Simulation summary

NiCu4Al2(11-20) in R3m, #160, 4.0 Å thick layer / r2SCAN meta-GGA / electronic density of states near the Fermi level (within about 0.2 eV) 0.662 states/eV per atom
TiV2, thin film exposing the (110) face, ~9 Å thick, outermost Ti replaced by Hf / DFT (PBEsol) / electronic density of states near the Fermi level (within about 0.2 eV) 1.547 states/eV per atom
PtNiSi in P4/nmm / DFT (PBEsol) / electronic density of states near the Fermi level (within about 0.2 eV) 0.115 states/eV per atom / G_Hill 74.60 GPa / modulus of elasticity (Hill average) 202.4 GPa / single-crystal elastic constant C11 299.3 GPa / single-crystal elastic constant C12 202.2 GPa / single-crystal elastic constant C13 180.1 GPa
Zr4AlC2Sb(11-20) in P-6m2, #187, 6.7 Å thick layer / DFT (PBEsol) / electronic density of states near the Fermi level (within about 0.2 eV) 0.651 states/eV per atom
Lu2SnCl2 in P-3m1, #164, freestanding sheet, 2 layers thick / DFT-LDA / electronic density of states near the Fermi level (within about 0.2 eV) 0.294 states/eV per atom
Sc3Ru2PdIn3(10-10) in P-62m, #189, 6.6 Å thick layer / MS-PBEl / electronic density of states near the Fermi level (within about 0.2 eV) 0.735 states/eV per atom
MgCuS2(11-20) in P3m1, #156, 5.7 Å thick layer / DFT (PBEsol) / electronic density of states near the Fermi level (within about 0.2 eV) 0.846 states/eV per atom
Ti2Ni3Cu3(10-10) in R32, #155, 7.8 Å thick layer / HISS / electronic density of states near the Fermi level (within about 0.2 eV) 0.386 states/eV per atom
ZrIr2Si(001) in Cmcm, #63, 3.4 Å thick layer / HSE06 hybrid DFT / electronic density of states near the Fermi level (within about 0.2 eV) 0.940 states/eV per atom
YRhAl4Ge2 in R-3m, #166 / r2SCAN meta-GGA / electronic density of states near the Fermi level (within about 0.2 eV) 0.224 states/eV per atom
MoCr3Rh4(100) in I4/mmm, #139, 3.7 Å thick layer / DFT-LDA (remark: not the ground state) / electronic density of states near the Fermi level (within about 0.2 eV) 1.729 states/eV per atom / largest local magnetic moment (spin contribution) 2.713 μ_B
Y2PdCuAl4(010) in Amm2, #38, 8.5 Å thick layer / DFT (PBEsol) / electronic density of states near the Fermi level (within about 0.2 eV) 0.583 states/eV per atom
Pd2AuAgSn4(11-20) in P-3m1, #164, 10.4 Å thick layer / r2SCAN meta-GGA / electronic density of states near the Fermi level (within about 0.2 eV) 0.387 states/eV per atom
Hf2Zr2CN in Cmmm, (100) surface, 7.5 Å film / r2SCAN+SOC / electronic density of states near the Fermi level (within about 0.2 eV) 0.755 states/eV per atom
Ta3Ag2(110) in I4/mmm, #139, 9.5 Å thick layer / r2SCAN-L / electronic density of states near the Fermi level (within about 0.2 eV) 0.621 states/eV per atom
MgIn2(010) in Cm, #8, 5.0 Å thick layer / DFT (PBEsol) (remark: doubtful) / electronic density of states near the Fermi level (within about 0.2 eV) 0.346 states/eV per atom
Sr2TaO4 in I4/mmm, #139 / DFT (PBEsol) / electronic density of states near the Fermi level (within about 0.2 eV) 0.347 states/eV per atom / G_Hill 65.70 GPa / modulus of elasticity (Hill average) 171.2 GPa / single-crystal elastic constant C11 305.7 GPa / single-crystal elastic constant C12 54.10 GPa / single-crystal elastic constant C13 82.51 GPa
La6Co2Pd, thin film exposing the (11-20) face, thickness ≈ 14 Å, indexed as {10-10} in the underlying hexagonal cell / DFT (PBEsol) / electronic density of states near the Fermi level (within about 0.2 eV) 1.170 states/eV per atom
FeIr3Ga2 in P4/mmm, (101) surface, 8.5 Å film / HSE06 hybrid DFT / electronic density of states near the Fermi level (within about 0.2 eV) 0.234 states/eV per atom / spin polarisation near the Fermi level -1.52 % / largest local magnetic moment (spin contribution) 3.671 μ_B
ZrPtGe in P63mc, #186 / r2SCAN+SOC / electronic density of states near the Fermi level (within about 0.2 eV) 0.226 states/eV per atom
LaScTiIr2(100) in I-4m2, #119, 6.4 Å thick layer / vdW-DF / electronic density of states near the Fermi level (within about 0.2 eV) 0.881 states/eV per atom
Ag3Al(001) in C2/c, #15, 9.4 Å thick layer / HSE06 hybrid DFT (remark: doubtful) / electronic density of states near the Fermi level (within about 0.2 eV) 0.260 states/eV per atom
TaCo3 in I4/mmm, (100) surface, 3.6 Å film / HSE06 hybrid DFT / electronic density of states near the Fermi level (within about 0.2 eV) 0.233 states/eV per atom / spin polarisation near the Fermi level 35.75 % / largest local magnetic moment (spin contribution) 1.946 μ_B
Au2CuSn3(11-20) in P6322, #182, 11.1 Å thick layer / HSE06 hybrid DFT / electronic density of states near the Fermi level (within about 0.2 eV) 0.385 states/eV per atom
SrPd4Si2 in P42/mnm, (001) surface, 7.5 Å film / HSE12s / electronic density of states near the Fermi level (within about 0.2 eV) 0.308 states/eV per atom
HfAu5Zn4(110) in P4/mmm, #123, 8.8 Å thick layer / HSE06 hybrid DFT / electronic density of states near the Fermi level (within about 0.2 eV) 0.338 states/eV per atom
CrGe(10-10) in P6/mmm, #191, 10.0 Å thick layer / HSE06 hybrid DFT / electronic density of states near the Fermi level (within about 0.2 eV) 0.346 states/eV per atom
Mg2CuAl, (0001) film, about 13 Å thick (on the ordered crystal's own axes), with Zn for the outermost Mg / DFT-LDA / electronic density of states near the Fermi level (within about 0.2 eV) 0.291 states/eV per atom
ZrAuIn, thin film exposing the (10-10) face, ~12 Å thick, indexed on the ordered crystal's axes / optB88-vdW / electronic density of states near the Fermi level (within about 0.2 eV) 0.811 states/eV per atom
VMo2B2 in P4/mbm / DFT-LDA / electronic density of states near the Fermi level (within about 0.2 eV) 0.521 states/eV per atom
ScMnRuSi2(100) in I-4m2, #119, 3.9 Å thick layer / HSE06 hybrid DFT / electronic density of states near the Fermi level (within about 0.2 eV) 0.334 states/eV per atom / spin polarisation near the Fermi level 42.58 % / largest local magnetic moment (spin contribution) 4.149 μ_B
UCuSb2(101) in P4/nmm, #129, 11.7 Å thick layer / rVV10 / electronic density of states near the Fermi level (within about 0.2 eV) 1.125 states/eV per atom / spin polarisation near the Fermi level 69.27 % / largest local magnetic moment (spin contribution) 2.271 μ_B